orthorhombic MgRuGa intermetallic (Pmmm, orthorhombic) was studied in SCAN, where its density of states within about 0.2 eV of the Fermi level equals 0.522 states/eV per atom and its mean Fermi velocity equals 5.017 10⁵ m/s.

Within HSEsol, cubic HfRuIrAl intermetallic (F-43m, cubic) is found to have a theoretical smallest direct gap of 0.636 eV.

Within SevenNet-l3i5 (machine-learned potential), tetragonal lithium silver gallium sulfide (LiAgGa2S4) (I-42m, tetragonal) (under biaxial strain of +2.4% in the (001) plane) is found to have a lowest optical phonon at the zone centre (negative if imaginary) of 62.97 cm⁻¹.

orthorhombic potassium barium titanium oxide (KBaTi2O6) (Pmm2, orthorhombic) was studied in HSE06, where its theoretical band gap equals 0.0 eV.

Within r²SCAN, BaAg2Sn (R-3m) is found to have a resistivity times mean free path, ρλ (in the basal plane) of 18.66 10⁻¹⁶ Ω m² and a resistivity times mean free path, ρλ (along c) of 64.30 10⁻¹⁶ Ω m².

Within r²SCAN, orthorhombic La2PtCu3 intermetallic (Pmm2, orthorhombic) is found to have a lattice constant a of 3.906 Å, a lattice constant b of 4.251 Å, a lattice constant c of 7.645 Å, a density of 8.680 g/cm³, a mean distance to the nearest neighbour of 2.682 Å and a mean distance from Cu to its 3 nearest neighbours of 2.483 Å.

Within GGA-PBEsol, rhombohedral lead magnesium tin telluride (Pb2MgSnTe4) (R3m, rhombohedral) (+2% equibiaxial strain in (11-20), other strain components zero) is found to have a lowest optical phonon at the zone centre (negative if imaginary) of 32.72 cm⁻¹.

Within HSE06, rhombohedral PbNaSeCl (R3m, rhombohedral) is found to have a theoretical band gap of 2.6 eV.